amorphous InGaZnO4 (cooled at 270 K/ps), In atom (neighbours O at 2.06, 2.10, 2.15, 2.19 and 2.21 Å; nearest metal Ga at 2.99 Å; 2.48 Å from the defect) at an O vacancy (charge +1; the missing O was bonded to 1 In, 1 Ga and 1 Zn; nearest metals Zn at 1.7 Å, Ga at 2.1 Å, In at 2.5 Å, Ga at 3.2 Å and Ga at 3.5 Å) by HSE06 on r2SCAN geometries (remark: a learned potential made the glass; this form is never the stable one in HSE06) → s-like net spin within the atom's PAW radius 0.003 electrons, on-site p spin magnetisation within the PAW radius 0.006 electrons, net spin of d character in the atom's projector augmented-wave sphere 0.006 electrons